Simulation summary

Calculations on the gas-phase electron-impact dissociative ionization e + SiCl2(NH2) → SiCl2⁺ + NH2 + 2e with B2GP-PLYP-D3(BJ)//ωB97X-D3(BJ) (remark: not checked against measurements) yield a thermochemical threshold energy at 0 K of 12.27 eV. Calculations on the gas-phase ion-pair formation e⁻ + Ta(NtBu)(NMe2)3 → Ta(NMe2)3⁺ + NtBu⁻ + e⁻ with r²SCAN-D4//ωB97X-D3(BJ) (remark: not checked against measurements) yield a thermochemical threshold energy at 0 K of 10.55 eV. With optB86b-vdW, we obtain for an antiparallel bilayer of H-MoTe2 in AbA AcA stacking (sites lettered from the bottom, anions in capitals) (remark: not checked against measurements; sensitive to the choice of valence shells) an energy relative to AbA BaB stacking of 100.01 meV per unit cell and an interlayer spacing between the facing atomic planes of 4.136 Å. Calculations on an O atom (in C3H6O2; bonded to C, and to Si of the surface) of reacted EtCOOH (inserted into a surface Si-Si bond) on dimerized Si(100) (2×1) fully covered by OH/H pairs, one per dimer, with the OH groups in line along one side of the row (coverage 0.85 per nm²) with PBEsol ΔSCF on r²SCAN+rVV10 geometries (remark: other products may be lower) yield a core-level O 1s binding energy (from the vacuum level of the adsorbate-free surface, calibrated to one measured line) of 536.41 eV. With DFT (PBEsol), we obtain for Cl at the fcc Rh Σ5 (210)[001] symmetric tilt GB (one solute atom per 0.81 nm²) (remark: only its sign in r2SCAN was checked against measurements) a Rice-Wang change in the work of separation per solute atom (negative if embrittling) (solute left where the cleavage finds it) of -3.29 eV. With r²SCAN+rVV10, we obtain for the reaction OH* + MeSO3H → O3SMe* + H2O (surface group's replacement) on hydroxylated monoclinic ZrO2(-111), with 4.5 bridging OH per nm² (1.33 nm² cell) (remark: not checked against measurements; no saddle was found; the barrier from the intact adsorbed state is unknown; the product isn't quite the equation's) an activation barrier (from the start of the path) of 0.00 eV and an overall barrier (largest rise from any state to a later one, desorption included) of 0.22 eV. With transition-state theory on r²SCAN+rVV10, we obtain for the reaction O-H* + HfCl4 → O-HfCl3* + HCl on (0001) surface of wurtzite CoO bearing 5.7 bridging OH groups per square nanometre, representing cobalt native oxide (1.40 nm² cell, gas at 10 Pa) (remark: this method missed its lab check on sticking probabilities; includes a rearrangement of the surface; other bonds change too; the products lie above the transition state; the saddle covers only an earlier part of the step; the saddle covers only part of the step; with estimated vibrations) a Arrhenius activation energy of the reaction from the adsorbed state (250 °C) of 0.52 eV, a log10 of the prefactor of the reaction from the adsorbed state in s⁻¹ (250 °C) of 12.3 and a log10 of the rate constant of the reaction from the adsorbed state in s⁻¹ (250 °C) of 7.3. Calculations on Pt at an interstitial site in B-Ta2O5 with DD-RSH-CAM (remark: a lower state may be missing; spin-orbit coupling matters here, and is left out; less sure for a partly filled d or f shell; a charge may not be stable; the carriers may be the host's own; this method missed its lab check) yield a transition level above valence band (+5/+4) of 1.02 eV and a transition level below conduction band (+5/+4) of 4.63 eV. With DFT (r2SCAN), we obtain for a Zn atom (bonded to 3 O; to 4 O without the defect; 2.06 Å from the defect) at an O vacancy holding two H (charge +2; as one H on metal and a hydroxyl; the missing O was bonded to 1 Ga and 3 Zn; nearest metals Zn at 1.8 Å, Zn at 1.9 Å, Zn at 2.1 Å, Ga at 2.4 Å and In at 3.4 Å) in In-Ga-Zn oxide (amorphous, 1:2:1 metal atomic ratio) (remark: not checked against measurements; a learned potential made the glass; without the cell's charged background, about 0.2 eV higher per unit of positive charge; with the core hole its sign may differ) an initial-state Zn 1s binding-energy shift (relative to its element's mean in the defect-free film) of 1.05 eV and an initial-state Zn 1s binding-energy shift (relative to the same atom without the defect) of 1.07 eV. Calculations on the aqueous oxidation of the Ge-Ge bond of Ge(GeH3)(OH)2-GeH3 (a cluster model of germanium) by peracetic acid with HF (3 further explicit waters, etchant at 1 mol/L, its parts already together, multistep oxidation) with B3LYP-D4/C-PCM (remark: this method missed its lab check; B3LYP-D4 and ωB97M-V disagree, so the saddle may be misplaced; ωB97M-V's barriers for Ge and SiGe are far above those from measured etch rates) yield a Gibbs energy rise at 25 °C (between the two points that set ωB97M-V's barrier) of 55.4 kJ/mol. Calculations on a Si atom (in Cl4HOSi2; bonded to 3 Cl and Si) of the adsorbed product of the step O-Si(SiCl3)Cl2* + H2O → O-Si(SiCl3)Cl(OH)* + HCl (earlier: Si2Cl6 binds at O-H and loses Cl as HCl; SiCl3 = trichlorosilyl) on amorphous InGaZnO4 with 6.9 OH groups/nm² (coverage 0.86 per nm²) with PBEsol ΔSCF on r²SCAN+rVV10 geometries (remark: its lab check passed, but had no case like this; one small patch, and a learned potential made the glass; the surface is metastable, as it has a lower form; the product may have lower forms) yield a core-level Si 2p3/2 binding energy (from the vacuum level of the adsorbate-free surface, calibrated to one measured line) of 107.58 eV. With B2GP-PLYP-D3(BJ)//ωB97X-D3(BJ), we obtain for the gas-phase dissociative ionization e⁻ + BMe(NMe3) → B(NMe3)⁺ + CH3 + 2 e⁻ (remark: not checked against measurements) a thermochemical threshold energy at 0 K of 8.63 eV. With HSE06 ΔSCF on r²SCAN geometries, we obtain for an O atom (neighbours Zn at 1.91 Å (which has 4 O), Ga at 2.00 Å (5 O), Zn at 2.06 Å (5 O), In at 2.18 Å (5 O); 2.69 Å from the defect) at interstitial H (charge -1; as H on metal; nearest metals In at 1.9 Å, In at 1.9 Å, Zn at 3.0 Å, Ga at 3.3 Å and In at 3.4 Å) in In-Ga-Zn oxide (amorphous, 2:2:1 metal atomic ratio) (remark: not checked against measurements; a learned potential made the glass; usually not the lowest form at this charge; without the cell's charged background, about 0.2 eV higher per unit of positive charge) a core-level O 1s binding-energy shift (relative to its element's mean in the defect-free film) of -0.29 eV. With HISS, we obtain for Ir incorporated on the Hf sublattice in monoclinic HfO2 (net spin 0 μB at charge -5 and 1 μB at charge -6, in a metastable form at charge -5) (remark: the same atoms are lower as another defect; an unsure charge correction; the host also self-traps holes; such values missed their lab check) a vertical emission energy if radiative (hole capture at charge -6) of 4.83 eV. Calculations on the recoil ejection of N from the surface of adsorbate-free GaN(10-10) (kick 25° from the outward normal at a random open azimuth to the N atom, which has 3 N-Ga bonds to the surface and is outermost, 0.99 nm² cell at 0 K) with HSE06 on r²SCAN geometries (remark: not checked against measurements) yield a frozen-atom removal energy (to take neutral N far away with every atom frozen) of 6.98 eV. With HSE06 on r²SCAN geometries, we obtain for Si3Ge:C (P-4m2, [C] = 7.5×10²⁰ cm⁻³, 2.08% of Si sites) (ordered alloy, periodic array of neutral dopants, site beside 4 Si, at the undoped r2SCAN lattice, site symmetry -42m, no spin-orbit coupling) (remark: not checked against measurements; another form is close in energy, and other methods may prefer it) a band velocity relative to the undoped band's (corrected for the array's band folding, conduction band, at the level that one electron per dopant would reach) of 0.96, a spectral weight kept by the unfolded band (conduction band, at the level that one electron per dopant would reach) of 94 %, a share of the band on C (conduction band, at the level that one electron per dopant would reach) of 1.5 % and a share of the band on the replaced atom before doping (conduction band, at the level that one electron per dopant would reach) of 1.5 %.